DFT results

[r2SCAN] Nb2Co3Rh3(111) (Im-3m): work function Φ = 4.81 eV
[r2SCAN] Tl2Nb3HS6 (P63/mcm): average volume per atom = 20.4 Å³ per atom
[r2SCAN] ZnNi4O8(02-21) (R-3m): E_surf = 1.29 J m⁻²
[r²SCAN+rVV10] Cs4IrSn8Sb (I4mm): ΔE_f = -0.30 eV per atom
[r²SCAN+rVV10] Ba4Sb2Te(111) (Cc) (remark: may be polar): E_surf = 0.64 J m⁻²
[r2SCAN] PdAuBe2 (Fm-3m): ρ_calc = 11.18 g/cc, E_hull (compound itself excluded from the hull) = 15 meV/atom, cohesive energy (E_coh) = 4.12 eV per atom, DOS(E_F) = 0.30 per eV per atom
[r2SCAN] calcium perrhenate (P-3m1): average volume per atom = 18.7 Å³ per atom
[r2SCAN] Zn2BeO3 (Imm2): net magnetic moment μ = 0.00 μB/atom
[r2SCAN] Yb2Ta7C8 (P-3m1): average volume per atom = 12.5 Å³ per atom
[r2SCAN] CaRh2B2(100) (Fddd): E_surf = 1.79 J m⁻²
[r2SCAN] MgFe6Ge6(10-11) (P6/mmm): work function Φ = 4.19 eV
[r2SCAN] Na3OCl (Pm-3m): ρ_calc = 2.24 g/cc, E_hull (compound itself excluded from the hull) = 7 meV/atom, cohesive energy (E_coh) = 3.12 eV per atom
[r²SCANh] Ag3PbZn2O6 (C2/m): average volume per atom = 13.4 Å³ per atom
[r2SCAN] MnFeAs2 (P21/m), no spin: average volume per atom = 13.1 Å³ per atom
[HSE06] CuHg2Te2I (Cmc21): calculated energy gap = 1.00 eV
[r2SCAN] barium iridate (C2/c): ρ_calc = 9.15 g/cc, E_hull (compound itself excluded from the hull) = 36 meV/atom, cohesive energy (E_coh) = 5.33 eV per atom, DOS(E_F) = 0.40 per eV per atom; vs expt.: density = 9.17 g/cm³ (6H, crystallographic density)